First-principles data

## Lu3GeS2 (C2/c)
r²SCAN results
⟨d_NN⟩ (Lu site, 6-fold coordination): 2.760 angstrom

## monoclinic ScLuNa2Te4 (P2/m)
PBEsol results
⟨d_NN⟩ (Lu site, 6-fold coordination): 2.993 angstrom

## Ca3Lu3As2PS3 (Cm)
HSE06 results
⟨d_NN⟩ (Lu site, 6-fold coordination): 2.796 angstrom

## monoclinic Lu4AsSb2Bi (P2/m)
PBEsol results
⟨d_NN⟩ (Lu site, 6-fold coordination): 2.969 angstrom